Computed values

| Crystal | System | Functional | Remark | log10[r_uptake(Cl-terminated SiGe)/r_uptake(SiO2)] at 400 °C (lower bound) | log10[r_uptake(Cl-terminated SiGe)/r_uptake(SiO2)] at 500 °C (lower bound) | log10[r_uptake(Cl-terminated SiGe)/r_uptake(SiO2)] at 600 °C (lower bound) | High end of the range of log10 uptake rate ratios for Cl-capped SiGe over SiO2 at 400 °C | High end of the range of log10 uptake rate ratios for Cl-capped SiGe over SiO2 at 500 °C | High end of the range of log10 uptake rate ratios for Cl-capped SiGe over SiO2 at 600 °C |
|---|---|---|---|---|---|---|---|---|---|
| Si0.5Ge0.5(100)-(2×1), with one Cl on each dimer atom versus amorphous SiO2 with 4.1 OH per nm² | initial uptake of GeH4 with no inhibitor, precursor at 10 Pa | transition-state theory on r2SCAN+rVV10 (no better than guessing on published processes) | this method missed its lab check on sticking probabilities; first steps on ideal surfaces, not a film's selectivity; one patch of a glass that a learned potential made; the limits are for a further step that takes 1 s or no time; the reference surface relaxed to a lower form; the slab has a lower form; this approach missed its lab check on selectivity | -5.3 | -6.3 | -7.2 | 1.5 | 1.4 | 1.3 |